Simulation summary

* rhombohedral Hf4Zr3C7 (R-3m), neutral Va_Zr (site 2 of 2), supercell size: 42 atoms: DFT-PBEsol average DOS within approximately ±0.4 eV of the Fermi level 0.275 states/eV per atom
* orthorhombic Ba2Mg4Sn3Ge (C222), Ag_Mg (site 3 of 3), substitution level 1/12: DFT-HSE06 average DOS within approximately ±0.4 eV of the Fermi level 0.256 states/eV per atom
* MgRhPtAl (F-43m), Fe substituting for Rh, 1 in 8: DFT-PBEsol (remark: doubtful) average DOS within approximately ±0.4 eV of the Fermi level 0.374 states/eV per atom
* rhombohedral PtTe (R-3m): r²SCAN+D3(BJ) average DOS within approximately ±0.4 eV of the Fermi level 0.441 states/eV per atom
* tetragonal MgTi2Pd9 (P4/mmm): r²SCAN+SOC average DOS within approximately ±0.4 eV of the Fermi level 0.568 states/eV per atom
* tetragonal ZrPt6Sn (P4/mmm), Hf_Zr, substitution level 1/4: AM05 average DOS within approximately ±0.4 eV of the Fermi level 0.319 states/eV per atom
* tetragonal ScV4Al8 (I4/mmm): r²SCAN+rVV10 average DOS within approximately ±0.4 eV of the Fermi level 0.606 states/eV per atom
* monoclinic Pt3Si (C2/m), Sb_Si, substitution level 1/8: DFT-r2SCAN average DOS within approximately ±0.4 eV of the Fermi level 0.309 states/eV per atom
* orthorhombic La2Rh3PtP4 (C222), neutral C_i, supercell size: 30 atoms: r²SCAN+SOC average DOS within approximately ±0.4 eV of the Fermi level 0.368 states/eV per atom
* monoclinic MgSc2TaN4 (P2/m), neutral Va_Sc (site 2 of 2), supercell size: 32 atoms: r²SCAN+SOC average DOS within approximately ±0.4 eV of the Fermi level 0.053 states/eV per atom
* trigonal W2TiMoS8 (P3m1), Sb_Mo, substitution level 1/4: HSE12s average DOS within approximately ±0.4 eV of the Fermi level 0.145 states/eV per atom
* Zr4Co7Ge6 (Im-3m), Fe substituting for Co (6-fold site), 1 in 14: r²SCAN+SOC average DOS within approximately ±0.4 eV of the Fermi level 0.471 states/eV per atom
* rhombohedral ScZr4Se8 (R-3m): GFN1-xTB (tight binding) (remark: doubtful: it relaxed to a cell whose proportions differ from the given one's by over 8%) average DOS within approximately ±0.4 eV of the Fermi level 2.990 states/eV per atom
* orthorhombic Rh2Sn (Pnma): DFT-PBEsol average DOS within approximately ±0.4 eV of the Fermi level 0.723 states/eV per atom
* TiRuCoGe (F-43m), neutral Ge-on-Co antisite, 32-atom cell: BEEF-vdW average DOS within approximately ±0.4 eV of the Fermi level 0.543 states/eV per atom, largest single-site spin moment (m_max) 0.997 μB
* trigonal Ba2SrTiAl2O9 (P-3m1): OFR2 (remark: doubtful: the average over energy may be far from the value at the Fermi level itself, and can even change the other way) average DOS within approximately ±0.4 eV of the Fermi level 0.678 states/eV per atom
* Pd2AuSn4 (C2/m): DFT (LDA) average DOS within approximately ±0.4 eV of the Fermi level 0.366 states/eV per atom
* CaNb2Ir2 (I4/mmm): DFT-HSE06 average DOS within approximately ±0.4 eV of the Fermi level 0.396 states/eV per atom
* CuO (P42/mmc), Ge substituting for Cu, 1 in 16: GAM (remark: doubtful) average DOS within approximately ±0.4 eV of the Fermi level 0.616 states/eV per atom
* tetragonal U2PtC2 (I4/mmm), Sr_U, substitution level 1/10: PBEsol+SOC (remark: doubtful) average DOS within approximately ±0.4 eV of the Fermi level 1.751 states/eV per atom, total spin moment per cell 6.252 μB, largest single-site spin moment (m_max) 0.819 μB, maximum absolute local orbital moment 0.912 μB
* tetragonal Ba2MgCu3As4 (P-4m2): DFT-PBEsol average DOS within approximately ±0.4 eV of the Fermi level 0.218 states/eV per atom
* orthorhombic Zr5Ti5Ge6 (Amm2): DFT (LDA) average DOS within approximately ±0.4 eV of the Fermi level 0.662 states/eV per atom
* tetragonal IrNiO4 (I4_1md): DFT-r2SCAN average DOS within approximately ±0.4 eV of the Fermi level 0.455 states/eV per atom, spin polarisation near the Fermi level 15.61 %, largest single-site spin moment (m_max) 1.098 μB
* monoclinic Co5NiB2 (C2): DFT-HSE06 average DOS within approximately ±0.4 eV of the Fermi level 0.235 states/eV per atom, spin polarisation near the Fermi level -20.84 %, largest single-site spin moment (m_max) 2.036 μB